DFT results

According to DFT-r2SCAN, α-In₂Se₃-type Al₂SSe₂ QL, atomic order Se-Al-S-Al-Se (bottom first) (in a form that is polar, but stacked as AbBaC, on its own relaxed lattice) (remark: not checked against measurements) has a relative energy with respect to the polar structure of 7.68 meV per 5-atom cell.

According to DFT (LDA), α-In₂Se₃-type Ga₂Se₂Te QL, atomic order Se-Ga-Se-Ga-Te (bottom first) (polar form = the one with the fourfold metal at the bottom, this one polar too but AbBaC-stacked, with the cell kept at the polar form's) (remark: not checked against measurements; rough, as the gap is nearly or fully closed; the gap closes away from the polar form, so it's sensitive to the k-mesh) has a relative energy with respect to the polar structure of 18.82 meV per 5-atom cell.